Simulation summary

We ran DFT-PBEsol on a Cr<sub>C</sub> center in 3C-SiC (charge state +2, 2 unpaired electrons, off-site Cr resembling a vacancy-interstitial pair) (remark: from a small supercell, whose images affect the defect strongly; the force constants are rough; sensitive to a small gap between the defect's levels) and found that its Cr–Si stretching force constant for the 7th nearest Si among the neighbors of Cr and of its initial site is -0.9 eV/Å².